Computed values

Compound & Symmetry & Case & Theory & Result \\
\hline
GaAlNAs (11-20) & R3m & 3.5 Å slab & PBE & average nearest-neighbor distance 1.983 Å; distance between the top and bottom atomic planes of the slab 2.886 Å; minimum interatomic distance 1.808 Å \\
3R-molybdenum disulfide & - & two-dimensional structure, 2L & r2SCAN+D3(BJ) & average nearest-neighbor distance 2.401 Å; vertical height h between the lowest and highest atoms 9.278 Å; average interlayer spacing 6.169 Å \\
lithium aluminum disulfide (LiAlS2) & P3m1 & (11-20) slab, 9.4 Å slab & PBEsol & average nearest-neighbor distance 2.234 Å; distance between the top and bottom atomic planes of the slab 8.498 Å; minimum interatomic distance 2.108 Å \\
AgCrTe2 (11-20) & P-3m1 & 8.3 Å slab & PBEsol & average nearest-neighbor distance 2.667 Å; distance between the top and bottom atomic planes of the slab 6.626 Å; minimum interatomic distance 2.591 Å \\
zirconium titanate (ZrTiO4) & Pmn21 & (1 0 0) slab, 7.8 Å slab & PBEsol & average nearest-neighbor distance 1.851 Å; distance between the top and bottom atomic planes of the slab 6.215 Å; minimum interatomic distance 1.795 Å \\
TiTaRu2 (1 1 0) & P4/mmm & 8.8 Å slab & PBE & average nearest-neighbor distance 2.631 Å; distance between the top and bottom atomic planes of the slab 6.758 Å; minimum interatomic distance 2.554 Å \\
TiMoC (11-20) & P3m1 & 7.5 Å slab & PBEsol & average nearest-neighbor distance 2.043 Å; distance between the top and bottom atomic planes of the slab 5.927 Å; minimum interatomic distance 1.981 Å \\
FeNiB (1 1 0) & Fmmm & 7.1 Å slab & PBEsol & average nearest-neighbor distance 2.030 Å; distance between the top and bottom atomic planes of the slab 6.386 Å; minimum interatomic distance 1.930 Å \\
Sr2Pt2Cd (1 0 0) & Immm & 6.8 Å slab & PBEsol & average nearest-neighbor distance 2.801 Å; distance between the top and bottom atomic planes of the slab 4.809 Å; minimum interatomic distance 2.568 Å \\
GaAl3As3Sb (0 1 0) & Cm & 4.1 Å slab & LDA & average nearest-neighbor distance 2.412 Å; distance between the top and bottom atomic planes of the slab 3.041 Å; minimum interatomic distance 2.383 Å \\
tungsten disulfide (WS2) & P63/mmc & two-dimensional structure, 2L & PBE+D3(BJ) & average nearest-neighbor distance 2.409 Å; vertical height h between the lowest and highest atoms 9.241 Å; average interlayer spacing 6.088 Å \\
CdI2-type platinum diselenide & - & two-dimensional structure, 4L & PBE+D3(BJ) & average nearest-neighbor distance 2.522 Å; vertical height h between the lowest and highest atoms 17.24 Å; average interlayer spacing 4.880 Å \\
MoW2S3Se3 & - & two-dimensional structure & PBEsol & average nearest-neighbor distance 2.438 Å; vertical height h between the lowest and highest atoms 3.235 Å; unit cell dimension a 5.554 Å; mean interatomic distance between tungsten and its 6 nearest neighbouring atoms 2.459 Å; mean interatomic distance between molybdenum and its 6 nearest neighbouring atoms 2.459 Å \\
orthorhombic MnP & Pnma & (100) surface, 7.8 Å film & PBE & average nearest-neighbor distance 2.294 Å; distance between the top and bottom atomic planes of the slab 7.218 Å; minimum interatomic distance 2.287 Å \\
L21 Co2CrSi (1 1 0) & - & 8.0 Å slab & PBE & average nearest-neighbor distance 2.357 Å; distance between the top and bottom atomic planes of the slab 6.232 Å; minimum interatomic distance 2.267 Å \\
D03 Fe3Ga (1 1 0) & Fm-3m & 6.0 Å slab & PBEsol & average nearest-neighbor distance 2.443 Å; distance between the top and bottom atomic planes of the slab 4.351 Å; minimum interatomic distance 2.404 Å \\
neodymium hexaboride (NdB6) & Pm-3m & (1 1 0) slab, 8.7 Å slab & PBEsol & average nearest-neighbor distance 1.844 Å; distance between the top and bottom atomic planes of the slab 7.551 Å; minimum interatomic distance 1.630 Å \\
HfSnS2Se2 & Pm & two-dimensional structure, layer number N = 1 & PBE+D3(BJ) & average nearest-neighbor distance 2.582 Å; vertical height h between the lowest and highest atoms 3.117 Å; unit cell dimension a 3.663 Å; unit-cell edge length b 6.547 Å \\
rutile titanium dioxide (1 1 0) & P42/mnm & 9.6 Å slab & LDA & average nearest-neighbor distance 1.866 Å; distance between the top and bottom atomic planes of the slab 8.838 Å; minimum interatomic distance 1.810 Å \\
MoSBr & F-43m & (001) surface, 15.1 Å film & PBE & average nearest-neighbor distance 2.479 Å; distance between the top and bottom atomic planes of the slab 12.92 Å; minimum interatomic distance 2.310 Å \\
MnPtSb & F-43m & (110) surface, 6.6 Å film & PBE & average nearest-neighbor distance 2.638 Å; distance between the top and bottom atomic planes of the slab 4.771 Å; minimum interatomic distance 2.553 Å \\
GaAlAs2 & Pmn21 & (100) surface, 4.1 Å film & PBE & average nearest-neighbor distance 2.429 Å; distance between the top and bottom atomic planes of the slab 2.487 Å; minimum interatomic distance 2.422 Å \\
LaSi2NbO8 & I-4m2 & (100) surface, 10.4 Å film & PBE & average nearest-neighbor distance 1.738 Å; distance between the top and bottom atomic planes of the slab 9.292 Å; minimum interatomic distance 1.597 Å \\
AuCu2Sn (0 0 1) & Cmcm & 6.6 Å slab & PBEsol & average nearest-neighbor distance 2.678 Å; distance between the top and bottom atomic planes of the slab 4.833 Å; minimum interatomic distance 2.634 Å \\
TiTaSiGe (1 0 0) & Pmmn & 3.6 Å slab & PBE & average nearest-neighbor distance 2.584 Å; distance between the top and bottom atomic planes of the slab 2.799 Å; minimum interatomic distance 2.521 Å \\
PbSiC2 (11-20) & R3m & 5.1 Å slab & PBE & average nearest-neighbor distance 1.868 Å; distance between the top and bottom atomic planes of the slab 4.087 Å; minimum interatomic distance 1.461 Å \\
InAlAsSb (11-20) & R3m & 4.4 Å slab & PBE & average nearest-neighbor distance 2.543 Å; distance between the top and bottom atomic planes of the slab 2.844 Å; minimum interatomic distance 2.451 Å \\
WGeSn & C2/m & (100) surface, 13.0 Å film & PBEsol & average nearest-neighbor distance 2.727 Å; distance between the top and bottom atomic planes of the slab 12.20 Å; minimum interatomic distance 2.619 Å \\
NbW3 (0 1 0) & Cmmm & 6.7 Å slab & PBEsol & average nearest-neighbor distance 2.707 Å; distance between the top and bottom atomic planes of the slab 4.636 Å; minimum interatomic distance 2.672 Å \\
PbSiGe2 (11-20) & P3m1 & 4.2 Å slab & PBEsol & average nearest-neighbor distance 2.440 Å; distance between the top and bottom atomic planes of the slab 2.803 Å; minimum interatomic distance 2.351 Å \\
indium(III) telluride (In2Te3) & R-3m & two-dimensional structure, 2L & PBE+D3(BJ) & average nearest-neighbor distance 2.927 Å; vertical height h between the lowest and highest atoms 16.29 Å; average interlayer spacing 9.383 Å \\
ScInAlN3 (11-20) & P3m1 & 6.2 Å slab & PBEsol & average nearest-neighbor distance 2.011 Å; distance between the top and bottom atomic planes of the slab 4.875 Å; minimum interatomic distance 1.901 Å \\